| formula | symmetry | method | remark | formation energy per atom [eV atom⁻¹] |
|---|---|---|---|---|
| cubic Ag2AuSn | F-43m, cubic | DFT-PBE | doubtful: it includes the strain energy of another functional's geometry | -0.02 |
| Ca2PCl | P3m1 | DFT-PBEsol | - | -1.66 |
| tetragonal LaO6RbRu2 | P4/mmm, tetragonal | DFT (LDA) | doubtful: it includes the strain energy of another functional's geometry | -2.08 |
| CaFe4Sb12 skutterudite | - | DFT-PBE | - | -0.16 |
| orthorhombic Ag3NbSe4 | Ima2, orthorhombic | revPBE | doubtful: it includes the strain energy of another functional's geometry | -0.20 |
| hexagonal BaHfO9Si3 | P-6c2, hexagonal | DFT-r2SCAN | - | -3.37 |
| orthorhombic GeO8SiZr2 | Imm2, orthorhombic | DFT-r2SCAN | - | -2.92 |
| rhombohedral Ga5InN6 | R3, rhombohedral | DFT-PBEsol | doubtful: it includes the strain energy of another functional's geometry | -0.62 |
| Sc2YN3 | P-3m1 | DFT (LDA) | doubtful: it includes the strain energy of another functional's geometry | -2.47 |
| La2RhZn | P4/mmm | PET-OMat-S (machine-learned potential) | - | -0.48 |
| trigonal Al2As3Ga3InN3 | P31m, trigonal | DFT-r2SCAN | - | -0.44 |
| monoclinic CdCuS2 | C2/m, monoclinic | PBE+D3 | doubtful: it includes the strain energy of another functional's geometry | -0.32 |